Calculated properties

* Al$_{2}$O$_{3}$ (amorphous, 7.2 surface OH per nm²), Hf atom (bonded to 4 O, and to 3 O of the surface) of intact adsorbed Hf(OiPr)4, adsorbate coverage of 0.45 per nm²: PBEsol ΔSCF on r2SCAN+rVV10 geometries (remark: not checked against measurements; one small patch, and a learned potential made the glass; the surface is metastable, as it has a lower form; less sure for a transition metal in a compound) core-level Hf 4f7/2 binding-energy shift (relative to Hf bonded to 4 O in gaseous Hf(OiPr)4) -0.05 eV